First-principles data

At the PBEsol level, WAs in Pnma, no. 62 shows a calculated band gap of 0.00 eV.
At the r2SCANh level, ilmenite-type CuVO3 in R-3 (+3% uniaxial strain along [0001]) shows a calculated band gap of 1.27 eV.
At the HSE06+D3(BJ) level, In$_{2}$AlGa$_{3}$Se$_{6}$ in P$\bar{1}$, no. 2 (P$\bar{1}$ atomic arrangement with 40% mixed pairs) shows a calculated band gap of 1.60 eV.
According to r2SCAN, C12H16Cl2AuN4O2 in P-1 (-0.8% biaxial strain in the (001) plane) has a calculated band gap of 0.00 eV.
At the DD-r2SCANH level, beta-krypton(II) fluoride (under 1 GPa) shows a calculated band gap of 7.84 eV.
At the r2SCAN0+SOC level, La2Mo4O15 in P21/c (-0.5% biaxial strain in the (001) plane) shows a calculated band gap of 5.70 eV.
At the r2SCAN level, dolomite-type MgCdC$_{2}$O$_{6}$ (under uniaxial strain of -4.5% in the [11$\bar{2}$0] direction) shows a calculated band gap of 4.36 eV.
According to sX-LDA, Rb$_{3}$SiTe$_{3}$ in C2/m, no. 12 (at the lattice parameters of K$_{3}$SiTe$_{3}$) has a calculated band gap of 2.16 eV.